Formula; Space group; System; Method; Remark; Formation energy [eV per atom]
Ti4CuGaN2; P-6m2; -; PBEsol; -; -1.17
CdZnGe2As4; I-4; -; PET-OMAD-S (machine-learned potential); -; -0.08
Zr5NbB3C2; C2/m; -; HSE06; -; -0.71
FeCoNi6; Fm-3m; -; r2SCAN; -; -0.06
SrTl2O2; R-3m; sheet, 1 layer; vdW-DF-cx; -; -1.64
Ba4Mo2SO7; C2/m; -; HSE06; doubtful: it includes the strain energy of another functional's geometry; -2.18
Cd3Hg2SeTe4; Imm2; -; r2SCAN; -; -0.43
Mg8Ag6Sn; R-3; -; HSE06; doubtful: it includes the strain energy of another functional's geometry; -0.12
RuB; I41md; -; rMS-RPBEl; doubtful: it includes the strain energy of another functional's geometry; -0.25
Mg2MnGaN4; Pmn21; -; r2SCAN; -; -0.65
PtAg3; C2/m; -; PET-MAD-S 1.6 (machine-learned potential); -; -0.01
Cs2ZrCl4Br2; C2/m; -; r2SCAN+SOC; doubtful: it includes the strain energy of another functional's geometry; -2.22
La2CoCuO6; R-3; -; PBEsol; -; -2.22
Mg4Hg4SeSTe6; Cm; -; PBEsol; -; -0.50
Ge4Bi3SbS4Te6; Cm; -; r2SCAN+rVV10; doubtful: it includes the strain energy of another functional's geometry; -0.15
CoRu3Ag6Cu6; Pm; -; r2SCAN; doubtful; 0.28
YScIr; P-62m; -; vdW-DF-C09; doubtful: it includes the strain energy of another functional's geometry; -0.76
Ca3MgSO3; Amm2; -; r2SCAN; -; -2.75
K2CuIrH6; P-3m1; -; PBEsol; -; -0.32
La2Au2Ga; P4/mbm; -; LDA; doubtful: it includes the strain energy of another functional's geometry; -0.69
ZrTiN; C2/m; -; HSE06; doubtful: it includes the strain energy of another functional's geometry; -1.32
AlGaSb2O8; Cm; -; PBEsol; -; -1.85
Cu2Pd4AuSn; Amm2; -; PBEsol; -; -0.29
MoCoNi2; I4/mmm; -; WC; doubtful: it includes the strain energy of another functional's geometry; -0.05